Simulation summary

orthorhombic SnGe₂ (tin germanide) (Imma, #74), (110) facet, 4.0 Å film, hydrogen-capped by vdW-DF3-opt2 -> calculated smallest valence-to-conduction band gap at the same k-point 2.767 eV
monoclinic PtSSe (C2/m, #12), sheet, 1 layer by HSE12 -> calculated smallest valence-to-conduction band gap at the same k-point 2.591 eV